Computed values

According to DFT-r2SCAN, polar orthorhombic (Pca21) Hf0.5Zr0.5O2 with Ce on 12.5% of the cation sites ((001) film at +2% biaxial strain, one quasi-random Hf14Zr14Ce4O64 cell) (remark: not checked against measurements) has a lattice parameter a of 5.411 Å, a lattice parameter b of 5.207 Å and a lattice constant c of 5.080 Å. At the r²SCAN+rVV10//rev-vdW-DF2 level, CH3NC(ads) → CH3N(ads) + C(ads) on Mo(321) (remark: the same calculation in rev-vdW-DF2 missed its lab check) shows a forward activation barrier from the adsorbed reactant of 0.84 eV. At the rev-vdW-DF2//r²SCAN+rVV10 level, the reaction OH* + tBuCOOH → O2CtBu* + H2O (tBuCOOH = pivalic acid) on amorphous SiO2 film surface with an areal OH density of 4.1/nm² (cell footprint 1.45 nm²) (remark: not checked against measurements; one patch of a glass that a learned potential made; the slab has a lower form) shows an E(adsorbed products) − E(separated reactants) of -0.36 eV, a ΔE, separated reactants → separated products of -0.07 eV and a desorption energy of the gaseous by-product of 0.28 eV. At the ωB97M-V//ωB97X-D3(BJ) level, the gas-phase dissociative electron attachment e⁻ + WCl5(NHMe2) → WCl5⁻ + HNMe2 (remark: not checked against measurements) shows a thermochemical threshold at 0 K of -2.21 eV. At the rev-vdW-DF2 level, SiC adsorbed on Si-terminated tetragonal WSi2(112) (remark: the surface itself rearranges) shows a q_Bader(ads) of -1.57 e, a change in work function due to adsorption of one adsorbate per 1.24 nm² of 0.13 eV and a harmonic ν_max of the adsorbate of 785 1/cm. According to r²SCAN+rVV10, one Kr atom in glassy HfO2 (remark: not checked against measurements; a learned potential made the glass) has an insertion energy at the most favorable site (from the gas phase, negative when bound, median across 5 cells) of 2.22 eV and a ZPE-corrected solution energy at the most stable site (relative to the free gas, negative if bound, median of 5 cells) of 2.25 eV. According to r²SCAN+rVV10, HBr-adsorbed a-InGaZnO4 (12.0 HBr/nm², initially bare surface) (simulation cell with a 1.16 nm² cross-section parallel to the surface) (remark: a rebuilt layer, which a real surface needn't reach; one patch of a glass that a learned potential made) has a mean Bader charge of lifted surface In bonded to 3 Br from the added atoms, before modification of 1.84 e, a mean Bader charge after the modification, lifted surface In bonded to 3 Br of the added atoms of 1.67 e, an average length of the intact In–O back bonds before surface modification (lifted surface In bonded to 3 added Br) of 2.291 Å and an average length of the intact In–O back bonds after surface modification (lifted surface In bonded to 3 added Br) of 2.258 Å. At the LDA on rescaled PBEsol geometries level, the step along [1-10] on the (110) surface of RuAl [Pm-3m] (unreconstructed, one layer high, from the vicinal (5 5 -1) surface with terraces 14.9 Å wide, lowest-energy edge termination in PBEsol at midway chemical potentials, whose least coordinated atom is Al with 7 neighbours, with 0.5 more Al atoms per period than the crystal and its terraces would have) (remark: the same calculation in r2SCAN+rVV10 missed its lab check; not converged with the slab's thickness or the k-mesh) shows a step-edge formation energy per repeat (Δμ at the centre of the window between the elemental limits) of 118 meV, a step line energy at the midpoint of the chemical potential range bounded by the pure elements of 28.1 meV/Å, a ledge energy per edge period in equilibrium with a pure ruthenium reservoir of 432 meV and a ledge energy per edge period in equilibrium with a pure aluminum reservoir of -196 meV. According to DFT-r2SCAN, the Ge_{Si}–F_{i} center in diamond cubic Si [Fd-3m] (charge -1, C3v symmetry, atom: the defect's F, with 1 Si as neighbours) (remark: may depend on the cell's size and k-points) has a highest single-atom vibrational wavenumber with all other atoms frozen of 285 1/cm, an Einstein wavenumber along the intermediate principal axis (all other atoms fixed) of 240 1/cm and an Einstein wavenumber along the softest principal axis (all other atoms fixed) of 238 1/cm. At the DFT-r2SCAN level, an In atom (bonded to 5 O; 3.65 Å from the defect) at an O vacancy holding one H (charge -1; as H on metal; the missing O was bonded to 1 Ga and 2 Zn; nearest metals Ga at 1.5 Å, Zn at 1.7 Å, Zn at 1.8 Å, Zn at 2.7 Å and Ga at 3.3 Å) in amorphous oxide with a metal composition of In:Ga:Zn = 1:3:6 (remark: such values missed their lab check, which had only other elements; a learned potential made the glass; metals trap two of the electrons, and in HSE06 such forms are almost never as stable as charge +1; the sign means little, as η is near 1) shows a ¹¹⁵In quadrupolar coupling constant C_Q of -130 MHz and a η (EFG) of 0.97. According to PBEsol on HSE06 geometries, C on N's site next to interstitial H in Si2N2O [Cmc21] (charge -1, spin 1/2, about C1 symmetry, nucleus: C with 1 H at 1.76 Å and 3 Si at 1.77 to 1.78 Å, part of the defect, 1.76 Å from the atom with the most spin) (remark: this charge is never the stable one) has a ¹³C Fermi contact term a of 45.2 MHz, a ¹³C anisotropic hyperfine parameter b (A∥ = a + 2b) of 28.6 MHz and a Voronoi atomic spin population ρ of 0.317 electrons. At the LAK on r²SCAN geometries level, a Zn atom (bonded to 4 O; 3.94 Å from the defect) at an O vacancy (charge +2; the missing O was bonded to 3 In and 1 Zn; nearest metals Zn at 2.1 Å, In at 2.2 Å, In at 2.5 Å, In at 2.7 Å and Zn at 3.4 Å) in amorphous InZnO_x (In/Zn = 1/1) (remark: such values missed their lab check; a learned potential made the glass) shows a C_Q(⁶⁷Zn) of -7.5 MHz. According to r²SCAN molecular dynamics, one impact of a neutral 15 eV He atom on clean (100)-oriented tungsten surface (normally incident, aimed 1.65 Å from one top-layer W atom and 1.80 Å from another, substrate temperature 0 K, depths relative to the highest substrate atom, negative above it) (remark: one trajectory, not a mean) has a projectile depth d(t = 16.2 fs) of 0.47 Å, a projectile depth d(t = 18.8 fs) of 0.26 Å, a projectile depth d(t = 25.7 fs) of -0.97 Å, a projectile depth d(t = 28.4 fs) of -1.60 Å, a projectile depth d(t = 31.1 fs) of -2.23 Å and a projectile depth d(t = 36.2 fs) of -3.48 Å. At the PBEsol on HSE06 geometries level, an O vacancy (charge +2; 1.0 Å into the amorphous Al2O3 from the interface; nearest its centre are Al at 1.6 Å, O at 1.6 Å and O at 2.1 Å) in a stack of amorphous HfO2/amorphous Al2O3 heterostructure (remark: atoms' shifts narrowly missed their lab check; one small model of the interface; includes a wider rearrangement of the stack) shows a defect-induced initial-state Al 2p CLS of a single atom at 3.4 Å from the centre of the defect of 0.17 eV, an initial-state O 1s BE shift due to the defect for the atom with the lower of 2 distinct values 3.5 Å from its center of -0.02 eV, a defect-induced chemical shift of the oxygen 1s binding energy (initial state, one atom, higher-valued of 2 environments at 3.5 Å from the defect centre) of 0.16 eV, a defect-induced initial-state Al 2p CLS of a single atom at 3.5 Å from the centre of the defect of -0.14 eV and a defect-induced initial-state O 1s CLS of a single atom at 3.6 Å from the centre of the defect of 0.42 eV. At the rev-vdW-DF2//r²SCAN+rVV10 level, the reaction Ru(PhEt)(Et-chd) → Ru(PhEt)* + Et-chd* (Ru(PhEt)(Et-chd) = (1-ethyl-1,4-cyclohexadiene)(ethylbenzene)ruthenium) at a full inhibitor layer of ethanol (bound by EtOH → C2H5O* + ½ H2; 6.7 per nm²), less one molecule per cell, on bare TiN(100) (1.78 nm² cell) (remark: not checked against measurements; from a constrained structure, not a true saddle; its electronic state is in doubt) shows a TS energy relative to separated reactants of 5.14 eV, an activation energy from the adsorbed state of 5.81 eV and a TS energy on the inhibited surface relative to that on the uninhibited surface, each at its best site of 4.75 eV. At the r²SCAN+rVV10 level, a surface O atom (bonded to 3 Ru, and to B of the adsorbate; 0.1 Å above the adsorbate-free surface's top heavy atom) beside intact adsorbed BMe3 on Ru(0001), with a quarter layer of O in hcp hollows (2×2) (coverage 0.99 per nm²) shows a smallest bond length d(O–Ru) of 2.04 Å, a maximum bond distance r_max(O–Ru) of 2.08 Å and an O–B bond length to the adsorbate of 1.64 Å. According to DFT-r2SCAN, the (102) twin grain boundary in monoclinic ZrO2 has a largest cavity radius, center to nearest nucleus of 2.12 Å. At the ωB97M-V//ωB97X-D3(BJ) level, gaseous Pd(allyl)(OH) (name: (allyl)(hydroxo)palladium) shows a contribution of oxygen 2p atomic orbitals to the molecular orbital that loses an electron on vertical ionization of 48 %, a contribution of palladium 4d atomic orbitals to the molecular orbital that loses an electron on vertical ionization of 37 %, a contribution of carbon 2p atomic orbitals to the molecular orbital that loses an electron on vertical ionization of 7 %, a fraction of the orbital vacated by vertical ionization not spanned by the occupied free-atom shells of 5 % and an RMS radius of the orbital vacated by vertical ionization of 1.5 Å. According to r²SCAN ΔSCF on r²SCAN+rVV10 geometries, a surface O atom (bonded to H and 2 Al, and to Br of the adsorbate; donating 2 H bonds to O; 0.1 Å above the adsorbate-free surface's top heavy atom) beside intact adsorbed BrF3 on hydroxylated α-Al2O3(0001) surface with 15.3 bridging OH groups per nm² (at a coverage of 0.73/nm²) (remark: its lab check passed, but had no case like this) has an O 1s core-level binding energy (CLBE, from the surface's pre-adsorption vacuum level, aligned to one measured peak) of 536.11 eV, an O 1s binding energy shift relative to the substrate peak of 1.87 eV, an O 1s XPS shift due to initial-state effects, measured from the substrate's own peak of 2.06 eV and a ΔBE_final(O 1s) vs. substrate peak of -0.19 eV. At the transition-state theory on CCSD(T)//PBE0-D3(BJ) level, the gas-phase reaction SnCl3(NMe2) → SnHCl3 + MeN=CH2 (remark: not checked against measurements) shows a lg(k∞/s⁻¹) at T = 200 °C of -14.6, a lg(k∞/s⁻¹) at T = 300 °C of -9.7 and a lg(k∞/s⁻¹) at T = 400 °C of -6.3. According to RPBE//PBE0-D3(BJ), the gas-phase reaction Al(EtCp)(CH3)2 → Al(EtCp) + C2H6 (remark: not checked against measurements) has a molar reaction enthalpy at 298 K of 16.7 kJ/mol. According to RPBE//rev-vdW-DF2, the reaction 3 Ir(CH2CHCH2)(CO)3(g) + 10 SiH3Cl(g) → Ir3Si5(s) + 3 CH3CHCH2(g) + 5 SiCl2(g) + 9 CO(g) + 27/2 H2(g) (remark: this method missed its lab check, putting depositions too far uphill) has a ΔE_elec of reaction of 5.39 eV, a thermodynamic driving force as ΔG of reaction at 200 °C, each gas at 1 bar of -6.18 eV, a thermodynamic driving force as ΔG of reaction at 300 °C, each gas at 1 bar of -8.38 eV and a thermodynamic driving force as ΔG of reaction at 400 °C, each gas at 1 bar of -10.58 eV. According to DFT-PBEsol, erbium-doped HfO2 in the polar Pca2_1 phase, Er on 18.8% of cation sites with compensating V_O on 4.69% of O sites (zero stress, one Hf26Er6O61 special quasirandom structure (SQS)) (remark: the polar phase is strongly distorted; linear only in small fields) has a tr(ε^S)/3 (static, relative) of 28.1, a static k value along the long a-axis at fixed strain of 22.3, a constant-strain static dielectric constant, b-axis component of 25.7 and a static k value along the polar c axis at fixed strain of 36.3. At the HSE06 ΔSCF level, an O atom (bonded to 2 Al at 1.73 to 1.74 Å with an angle of 104°; 5.4 Å into the amorphous Al2O3 from the interface) in a stack of amorphous Al2O3/amorphous SiO2 heterostructure (remark: atoms' shifts narrowly missed their lab check; one small model of the interface) shows an O 1s binding energy shift relative to the average inside the amorphous Al2O3 of -1.07 eV. At the HSE06 on r²SCAN geometries level, an O atom (bonded to 3 In and 1 Zn; 3.76 Å from the defect) at interstitial H (charge +1; as a hydroxyl; nearest metals Ga at 2.5 Å, In at 2.6 Å, In at 2.6 Å, Zn at 2.8 Å and In at 2.9 Å) in amorphous oxide with a metal composition of In:Ga:Zn = 2:1:1 (remark: such values missed their lab check; a learned potential made the glass; the sign means little, as η is near 1) shows a ¹⁷O quadrupolar coupling constant C_Q of -1.60 MHz. According to DFT-r2SCAN, an O atom (bonded to 3 In; to 4 In without the defect; 3.22 Å from the defect) at an O vacancy (charge 0; the missing O was bonded to 3 In and 1 Ga; nearest metals Ga at 1.6 Å, In at 1.8 Å, In at 2.4 Å, In at 2.7 Å and In at 3.4 Å) in amorphous oxide with a metal composition of In:Ga:Zn = 3:1:1 (remark: such values missed their lab check; a learned potential made the glass) has a ¹⁷O quadrupolar coupling constant C_Q of 4.28 MHz and a η (EFG) of 0.31. At the scalar-relativistic ωB97M-V level, an isolated pair of neutral Li and Cr atoms (lowest electronic state found, classical scattering by the repulsive part of the potential, by centre-of-mass energy) (remark: not checked against measurements) shows an elastic momentum-transfer cross section Q_m at 100 eV of 1.53 Å², an elastic momentum-transfer cross section Q_m at 300 eV of 0.741 Å², an elastic momentum-transfer cross section Q_m at 1000 eV of 0.297 Å² and an elastic momentum-transfer cross section Q_m at 3000 eV of 0.109 Å². According to r²SCAN+rVV10, the reaction AlMe2(OiPr) → C5H12AlO* + H* (by C-H scission; AlMe2(OiPr) = isopropoxodimethylaluminium) on Cu (111), bare (cell footprint 0.88 nm²) (remark: not checked against measurements) has an E(adsorbed products) − E(separated reactants) of -0.97 eV. According to ωB97M-V/SMD//B3LYP-D4, the first transition state in the aqueous cleavage of the Si-N bond of Si(NH2)3-NH2 (a cluster model of silicon nitride) by H2O2 (keeping its O-O bond) (3 further explicit waters, etchant at 1 mol/L, associative path; at this point: Si-O forms) has a Si–N(leaving group) Wiberg bond index of 0.52, an intrinsic atomic orbital (IAO) charge on the Si center of 1.74 e, an IAO charge q(N) of the leaving atom of -0.79 e and a bond order (Wiberg) of the nascent Si–O bond of 0.15. According to DFT-HSE06, an O vacancy in the near-interface region of SiO2 on polar-face 4H-SiC (interface 2, 4H-SiC (000-1) (C face)/amorphous SiO2, d = 2.5 Å into the SiO2, site bonded to 2 Si atoms) (remark: one site in one model; this method missed its lab check) has an isotropic hyperfine coupling constant A_iso of the 29Si nucleus with the most spin density, charge state +1 of -516.5 MHz. At the r²SCAN+rVV10 level, the etch step (*Ge)2(*SiH)Ge(OH) + H2O(g) + H2O(g) → (*Ge)2Ge(OH)2 + *SiH2 + H2O(g) (H2O breaking the Ge-Si dimer bond, with a second H2O as the proton's relay) on 2×1-reconstructed Si0.5Ge0.5(100) surface, one H per dimer atom (simulation cell with a 1.22 nm² cross-section parallel to the surface) (remark: one random arrangement of the alloy; the saddle covers only part of the step) shows a Ge-O separation at the saddle point (bond formed in the reaction) of 1.92 Å, an O-H separation at the saddle point (bond formed in the reaction) of 1.24 Å, a Si-H separation at the saddle point (bond formed in the reaction) of 2.07 Å, an O–H distance at the saddle point, shorter of two bonds broken by the reaction of 1.06 Å, an O-H distance at the transition state, a bond that the reaction breaks, longer of two of 1.17 Å and an interatomic Ge-Si distance in the activated complex (bond cleaved by the reaction) of 4.17 Å. According to DFT-r2SCAN, Be substituting for Zn at a prismatic stacking fault (PSF) on (11-20) in ZnO [P6_3mc] (1/2[1-101] shift, net charge 0 in units of the elementary charge) (remark: not checked against measurements) has an E_seg at the site nearest the fault plane, negative for binding of 0.063 eV and a minimum segregation energy among sites near the fault, negative if attractive of -0.094 eV.